1. Ti5Si3-on-Ti5Si3(0001) thermal ALD (Si/Ti-terminated surface) with Ti(CH3CH(CH3)O)4, Si2Cl6 and H2 dosed in that order, doses: 10 Pa for 2 s then 100 Pa for 10 s then 100 Pa for 10 s, with 5 s purges: a mean-field microkinetic model on rev-vdW-DF2 (worse than guessing on published processes) (remark: this model missed its lab check; the model has no sink for the precursor's carbon, so any that stays limits growth; some by-products' volatility is assumed; etching; that may be false, as this functional puts deposition too far uphill) net areal density of Si atoms added per cycle at 300 °C -1.1 atoms/nm², net areal density of Ti atoms added per cycle at 300 °C -1.8 atoms/nm²
2. thermal ALD of TiSi2 on Si-terminated C49-TiSi2(021) (axes a < c < b) from TiF4, then SiCl4, then H2, doses: 10 Pa for 2 s then 100 Pa for 10 s then 100 Pa for 10 s, with 5 s purges: a mean-field microkinetic model on rev-vdW-DF2 (worse than guessing on published processes) (remark: this model missed its lab check; some by-products' volatility is assumed; no growth of TiSi2; that may be false, as this functional puts deposition too far uphill; not yet steady) net areal density of Si atoms added per cycle at 200 °C 0.00 atoms/nm², net areal density of Ti atoms added per cycle at 200 °C 0.00 atoms/nm²